Computed values

r2SCAN+rVV10 predicts that the 10-cation-layer α-Ga2O3(10-10) slab (corundum, R-3c) in vacuum (indexed on a 5.0 × 5.0 × 13.4 Å cell, with 7 H2O taken up on each face per 67 Å² cell) (remark: not checked against measurements; some molecules are loosely bound and turn easily; sensitive to the arrangement of H) has a layer-averaged bond length for cation layer 1 (layer 1 at the face with the higher vacuum level) of 1.977 Å, a layer-averaged bond length for cation layer 2 (layer 1 at the face with the higher vacuum level) of 1.979 Å, a layer-averaged bond length for cation layer 3 (layer 1 at the face with the higher vacuum level) of 1.983 Å, a layer-averaged bond length for cation layer 4 (layer 1 at the face with the higher vacuum level) of 1.983 Å, a layer-averaged bond length for cation layer 5 (layer 1 at the face with the higher vacuum level) of 1.983 Å and a layer-averaged bond length for cation layer 6 (layer 1 at the face with the higher vacuum level) of 1.983 Å.
r2SCAN+rVV10 gives a free-standing (0001) film of 4 cation layers cut from hexagonal (P-3m1) La2O3 (indexed on a 3.9 × 3.9 × 6.1 Å cell, 2×2 cell, with 3 × (O replaced by NH) on each face per 53 Å² cell) (remark: not checked against measurements) a mean bond length in cation plane 1 from each surface, averaged over both sides of 2.482 Å and a mean bond length in cation plane 2 from each surface, averaged over both sides of 2.444 Å.